Simulation summary

## AlCrV in P3m1, no. 156
r2SCAN results
Néel point: 1520 K
mean-field transition temperature T_MF: 2330 K
paramagnetic Curie temperature θ_p: -3470 K
magnon bandwidth W: 682 meV
speed of the fastest magnons: 190 km/s

## Cu3Pd2 in C2/m, no. 12
r2SCAN results
electric field gradient V_zz at Pd: -1.55 ×10²¹ V/m²
EFG asymmetry (Pd): 0.48
Pd quadrupolar coupling constant C_Q (absolute value): 24.7 MHz
highest zero-field quadrupole resonance frequency of the Pd nuclei: 7.13 MHz

## Ni4La2SbAs3 in P-4m2, no. 115
r2SCAN results
avg. Bader vol. (La): 20.8 Å^3
avg. Bader vol. (Ni): 13.8 Å^3
avg. Bader vol. (Sb): 21.3 Å^3
avg. Bader vol. (As): 20.1 Å^3

## Mg4Sb2O in I4/mmm
r2SCAN results
energy offset between the first and second valence bands: 0.68 eV